DFT results

SrNi2P2 in I4/mmm, tetragonal, r2SCAN-optimized geometry; PBEsol + Boltzmann transport with a constant mean free path (remark: not checked against measurements); three-axis-averaged transverse orbital Δρ/ρ(0) at Bℓ = 100 T nm (ℓ the mean free path) 1.1 %; three-axis-averaged transverse orbital Δρ/ρ(0) at Bℓ = 1000 T nm (ℓ the mean free path) 35 %; longitudinal Lorentz-force magnetoresistance Δρ/ρ0 (three-axis mean, B × mean free path = 100 T nm) 0.22 %; longitudinal Lorentz-force magnetoresistance Δρ/ρ0 (three-axis mean, B × mean free path = 1000 T nm) 7.0 %
near-interface oxygen vacancy in a-HfO2/a-Al2O3, 0.1 Å into the amorphous Al2O3 from interface 1, total charge 0, reaction: the O vacancy + H2 → 2 H on its cations; r2SCAN (remark: one path at one site in one model; more than one step, with one saddle converged; a lower spin state wasn't relaxed; not checked against measurements); ETS − E(site⁰) − E(H2, gas) 0.62 eV
substitutional N at the O site in amorphous InGaZnO4, where the host O had one 1.92 Å bond to Ga and three bonds to Zn of 1.94, 1.99 and 2.06 Å; r2SCAN (remark: a learned potential made the glass; not checked against measurements, and a related check on crystals missed; one site in one model); (1-/1+) level relative to the valence band maximum 0.34 eV
gas-phase ion-pair formation e⁻ + HfEt(NMe2)3 → Hf(NMe2)3⁺ + C2H5⁻ + e⁻; PBE0-D3(BJ)//ωB97X-D3(BJ) (remark: not checked against measurements); thermochemical threshold Eth(0 K) 8.72 eV